Task: estimate the r²SCAN result for ZnTa2O6 in P42/mnm.
Answer: Frohlich parameter (hole) 3.1 and electron polaron coupling constant α 3.5

Task: estimate the r²SCAN result for Ag2AlBS4 in I-4.
Answer: Frohlich parameter (hole) 0.91 and electron polaron coupling constant α 0.46

Q: What does r²SCAN give for wurtzite boron monophosphide?
A: The Frohlich parameter (hole) is 0.0090 and the electron polaron coupling constant α is 0.0085.

Q: What does r²SCAN give for monoclinic copper germanium sulphide?
A: The Frohlich parameter (hole) is 0.24 and the electron polaron coupling constant α is 0.11.

Q: What does r²SCAN give for Ca2HfO4 in Pbam?
A: The Frohlich parameter (hole) is 5.1 and the electron polaron coupling constant α is 2.5.

Task: estimate the r²SCAN result for Ag2GeS3 in Cmc21.
Answer: Frohlich parameter (hole) 0.95 and electron polaron coupling constant α 0.41

Q: What does r²SCAN give for FeAsTe in P21/c?
A: The Frohlich parameter (hole) is 0.30 and the electron polaron coupling constant α is 0.41.

Task: estimate the r²SCAN result for MgInAlF6 in P312.
Answer: Frohlich parameter (hole) 9.8 and electron polaron coupling constant α 7.6